| Compound | Space group | Case | Functional | Remark | Result | experimental value |
|---|---|---|---|---|---|---|
| amorphous mixed oxide of indium, gallium and zinc in the atomic proportions 3:1:2 | - | O atom (of those within 4 Å) whose 1s level changes most at an O vacancy (charge +2) | HSE06 ΔSCF on r2SCAN geometries | not checked against measurements; a learned potential made the glass; without the cell's charged background, about 0.2 eV higher per unit of positive charge; some sites aren't minima in HSE06; some sites include a lasting rearrangement of the glass | core-level O 1s binding-energy shift (relative to its element's mean in the defect-free film, mean over 29 sites) 0.44 eV; core-level O 1s binding-energy shift (relative to its element's mean in the defect-free film, lowest of 29 sites) -0.46 eV; core-level O 1s binding-energy shift (relative to its element's mean in the defect-free film, highest of 29 sites) 1.27 eV; core-level O 1s binding-energy shift (relative to its element's mean in the defect-free film, mean over the 6 sites where it's bonded to 2 In, 1 Ga and 1 Zn) 0.60 eV; core-level O 1s binding-energy shift (relative to its element's mean in the defect-free film, mean over the 5 sites where it's bonded to 2 In and 2 Zn) 0.52 eV | - |
| N2 adsorbed on Rh(111) precovered with 9.9 CO per nm² | - | 1.01 nm² cell | rev-vdW-DF2 | this method missed its lab check on clean surfaces | adsorption energy (negative if bound) -0.40 eV; change in adsorption energy from the clean surface (positive if weaker) 0.24 eV | - |
| reaction Ni(iPr-amd)* + H* → Ni* + HiPr-amd* on Al-terminated NiAl(100) | - | HiPr-amd: N,N'-diisopropylacetamidine, iPr-amd: N,N'-diisopropylacetamidinate | harmonic transition-state theory on r2SCAN+rVV10//rev-vdW-DF2 | the same calculation in rev-vdW-DF2 missed its lab check on barriers | log10 of the forward rate constant in s⁻¹ (200 °C, per site at unit coverages) -1.8; log10 of the forward rate constant in s⁻¹ (300 °C, per site at unit coverages) 0.8; log10 of the forward rate constant in s⁻¹ (400 °C, per site at unit coverages) 2.7; log10 of the backward rate constant in s⁻¹ (300 °C, per site at unit coverages) 5.6 | - |
| Si0.5Ge0.5(100)-2×1:H (one per dimer atom) after H→Cl exchange at 1.6 per nm² | - | recoil ejection of SiCl from the surface, 8.05 eV center-of-mass recoil of SiCl along the outward normal, with its Si atom 1.94 Å below the highest atom and 3 Si-Ge bonds to the substrate, cell area 1.22 nm², T = 0 K, one trajectory | r2SCAN molecular dynamics | - | kinetic energy of the SiCl along the normal (at 10.32 fs) 7.15 eV; kinetic energy of the SiCl along the normal (at 23.74 fs) 4.93 eV; kinetic energy of the SiCl along the normal (at 36.57 fs) 3.34 eV; kinetic energy of the SiCl along the normal (at 54.17 fs) 2.32 eV; kinetic energy of the SiCl along the normal (at 73.97 fs) 1.64 eV; kinetic energy of the SiCl along the normal (at 98.17 fs) 1.13 eV | - |
| h-BN | P63/mmc | Be on B's site next to Si on B's site, at the measured lattice, charge -1, spin 1/2, about C1 symmetry, nucleus: N with 3 B at 1.44 to 1.45 Å, 3.17 Å from the atom with the most spin | r2SCAN on HSE06 geometries | this charge is never the stable one; in a test radical the isotropic part was over 25% off the all-electron value | isotropic ¹⁴N hyperfine coupling a 15.1 MHz; axial ¹⁴N hyperfine coupling b (A∥ = a + 2b) 2.76 MHz | - |
| amorphous mixed oxide of indium, gallium and zinc in the atomic proportions 2:3:1 | - | O atom (neighbours Ga at 1.81 Å (which has 4 O), Zn at 1.90 Å (4 O), Zn at 2.00 Å (3 O); 3.02 Å from the defect) at an O vacancy (charge 0; the missing O was bonded to 2 In, 1 Ga and 1 Zn; nearest metals Zn at 1.4 Å, In at 1.8 Å, In at 2.3 Å, Ga at 2.7 Å and Ga at 3.8 Å) | LAK with a full core hole on r2SCAN geometries | such values missed their lab check; a learned potential made the glass | shift of the onset of the O K-edge absorption (relative to the same atom without the defect) -0.48 eV; shift of the centroid of the O K-edge absorption (relative to the same atom without the defect) 0.04 eV | - |
| amorphous mixed oxide of indium, gallium and zinc in the atomic proportions 2:1:2 | - | O atom (neighbours Zn at 1.88 Å (which has 4 O), Zn at 1.93 Å (3 O), In at 2.03 Å (5 O); 2.92 Å from the defect) at an O vacancy holding one H (charge -1; as H on metal; the missing O was bonded to 2 In and 2 Zn; nearest metals In at 2.0 Å, Zn at 2.0 Å, In at 2.1 Å, Zn at 2.3 Å and Ga at 3.4 Å) | DFT (r2SCAN) | not checked against measurements; a learned potential made the glass; it may ionize in a larger cell; metals trap two of the electrons, and in HSE06 such forms are almost never as stable as charge +1; without the cell's charged background, about 0.2 eV higher per unit of positive charge; with the core hole its sign may differ | initial-state O 1s binding-energy shift (relative to its element's mean in the defect-free film) -0.66 eV; initial-state O 1s binding-energy shift (relative to the same atom without the defect) -0.62 eV | - |
| Co | Fm-3m | (243) surface, unreconstructed, vicinal to (111) | RPBE on rescaled PBEsol geometries | not checked against measurements | work function 4.4 eV | Co (fcc, Fm-3m): work function 5 eV |